Computed values

* monoclinic H2CdO2, +1% strain applied along the [100] axis: DFT (PBEsol) ΔE vs. the undeformed cell 0.111 meV/atom, uniaxial stress (tension positive) 0.409 GPa